formula	symmetry	system	method	remark	result
Pd$_{3}$Ni$_{4}$	I4/mmm, No. 139	-	r2SCAN	-	incompressibility 197 GPa
Zr$_{2}$Hf$_{2}$SSe$_{7}$	P3m1, No. 156	+3% biaxial strain in the (0001) plane	rev-vdW-DF2	-	cell volume per atom 26 Å³/atom
In$_{3}$Ga$_{4}$N$_{7}$	R3m, No. 160	-	HSE06	-	Debye temperature from elastic constants 493.9 K
TiHf$_{3}$O$_{2}$	C2/m, No. 12	-	LDA	-	mean density of states in a window of roughly ±0.4 eV centred on E$_{F}$ 0.451 states/eV per atom
ScBiAg$_{2}$Se$_{4}$	Amm2, No. 38	-	PBEsol	-	E$_{f}$ -0.5 eV per atom
SnAg$_{4}$Pd$_{2}$Mg$_{8}$Si	C2/m, No. 12	at 3 GPa	r2SCAN	-	theoretical band-gap energy 0.0 eV
NiCo$_{2}$Fe$_{5}$	F222, No. 22	-	MN15-L	-	magnetic moment per atom 2.3 Bohr magnetons per atom
FeLa$_{3}$O$_{6}$	Cmc2$_{1}$, No. 36	-	WC	-	magnetic moment per atom 0.5 Bohr magnetons per atom
LuBaTe$_{2}$H	P4/mmm, No. 123	-	r2SCAN	-	C$_{13}$ 11.07 GPa; C$_{33}$ 82.65 GPa; C$_{44}$ 17.52 GPa; ν$_{H}$ 0.243; longitudinal sound velocity v$_{l}$ (polycrystalline) 3.562 km s⁻¹; transverse elastic wave velocity in the polycrystal 2.076 km s⁻¹
AlHgY$_{2}$	P4/mmm, No. 123	-	r2SCAN	-	C$_{13}$ 60.73 GPa; C$_{33}$ 93.36 GPa; C$_{44}$ 54.79 GPa; ν$_{H}$ 0.282; longitudinal sound velocity v$_{l}$ (polycrystalline) 4.122 km s⁻¹; transverse elastic wave velocity in the polycrystal 2.270 km s⁻¹
AgGe$_{2}$Te$_{3}$	C2/c, No. 15	+1% biaxial strain in the (010) plane	r2SCAN	-	cell volume per atom 26 Å³/atom
LiBi3O8	C2/m	-	SevenNet-0 (machine-learned potential)	without LO-TO splitting	top zone-centre optical mode 583 1/cm